Calculated properties

* tetragonal AgH4WNS4 (I-4), Se_{N}, 1 in 4: N12 (remark: doubtful: it includes the strain energy of another functional's geometry) substitution energy 3.66 eV